PBE predicts that PtRu2GaAl2 [Cmmm, orthorhombic] (pressurized to 10 GPa) has a computed electronic band gap of 0.0 eV. revPBE predicts that LiZn2 [P6/mmm] has a K0 of 50 GPa.